Formula  System  Theory  Remark  Result
Mo in place of one Rh atom in the top plane of the Rh(111) surface  -  rev-vdW-DF2  this method missed its lab check on pure metals  substitution energy (Mo taken from solid Mo, Rh returned to solid Rh) -0.63 eV; segregation energy (from the like site 4.3 Å deep, negative if this site is favored) 0.39 eV
N in place of one Si atom in the top plane of the Si-terminated C49-TiSi2(021) surface  axes a < c < b, N relaxes off the site  r²SCAN+rVV10 on rescaled rev-vdW-DF2 geometries  the same calculation in rev-vdW-DF2 missed its lab check on pure metals; the real surface would probably be partly covered by its own adatoms  substitution energy (N taken from gaseous NH3 minus 3/2 H2, Si returned to solid Si) 0.10 eV; segregation energy (from the like site 5.4 Å deep, negative if this site is favored) -2.29 eV
Al-terminated RuAl(100) slab with Cl substituted at one Al site 5.8 Å below the surface  -  BEEF-vdW on rescaled rev-vdW-DF2 geometries  the same calculation in rev-vdW-DF2 missed its lab check on pure metals  substitution energy (Cl taken from gaseous HCl minus ½ H2, Al returned to solid Al) 5.17 eV
Mo substituting for one Si atom in the top layer of the Co/Si-terminated CoSi₂(110) surface  Mo shifts off the site during geometry optimization  BEEF-vdW on rescaled rev-vdW-DF2 geometries  the same calculation in rev-vdW-DF2 missed its lab check on pure metals  substitution energy (Mo taken from solid Mo, Si returned to solid Si) 1.11 eV; segregation energy (from the like site 3.8 Å deep, negative if this site is favored) 0.33 eV
Rh in place of one Ni atom 0.5 Å below the Ni/Si-terminated NiSi(111) surface  axes b < a < c  BEEF-vdW on rescaled rev-vdW-DF2 geometries  the same calculation in rev-vdW-DF2 missed its lab check on pure metals  substitution energy (Rh taken from solid Rh, Ni returned to ferromagnetic solid Ni) -0.41 eV; segregation energy (from the like site 4.0 Å deep, negative if this site is favored) 0.05 eV
Al-doped stepped Mo(321) (one dopant atom on the Mo site 4.0 Å below the surface)  -  r²SCAN+rVV10 on rescaled rev-vdW-DF2 geometries  the same calculation in rev-vdW-DF2 missed its lab check on pure metals  substitution energy (Al taken from solid Al, Mo returned to solid Mo) -0.56 eV
Cu substituting for one Si atom at a depth of 2.5 Å in Si-terminated tetragonal MoSi₂(112)  -  BEEF-vdW on rescaled rev-vdW-DF2 geometries  the same calculation in rev-vdW-DF2 missed its lab check on pure metals  substitution energy (Cu taken from solid Cu, Si returned to solid Si) 1.44 eV; segregation energy (from the like site 4.4 Å deep, negative if this site is favored) -0.33 eV
Ru on Pd's site in amorphous Pd80Si20  mean over sites  PBEsol on r²SCAN geometries  not checked against measurements; a learned potential made the glass  substitution energy (against bulk Ru and bulk Pd) 1.25 eV
Al/Co-terminated CoAl(110) with one Al atom 4.1 Å below the surface replaced by Ag  -  RPBE on rescaled rev-vdW-DF2 geometries  the same calculation in rev-vdW-DF2 missed its lab check on pure metals  substitution energy (Ag taken from solid Ag, Al returned to solid Al) 2.89 eV
B in place of one Ru atom 0.7 Å below the Ru(10-10) surface  -  rev-vdW-DF2  this method missed its lab check on pure metals  substitution energy (B taken from gaseous BH3 minus 3/2 H2, Ru returned to solid Ru) -0.28 eV; segregation energy (from the like site 4.6 Å deep, negative if this site is favored) -1.21 eV
Ru substituting for one Ir atom at a depth of 0.6 Å in Si-terminated IrSi(011)  shortest axis b, longest axis c  RPBE on rescaled rev-vdW-DF2 geometries  the same calculation in rev-vdW-DF2 missed its lab check on pure metals  substitution energy (Ru taken from solid Ru, Ir returned to solid Ir) 0.57 eV; segregation energy (from the like site 3.5 Å deep, negative if this site is favored) 0.20 eV
substitutional Ti impurity at a lattice site 3.6 Å beneath the (100) surface of Cu  -  r²SCAN+rVV10 on rescaled rev-vdW-DF2 geometries  the same calculation in rev-vdW-DF2 missed its lab check on pure metals  substitution energy (Ti taken from solid Ti, Cu returned to solid Cu) 0.26 eV; segregation energy (from the like site 5.4 Å deep, negative if this site is favored) 0.09 eV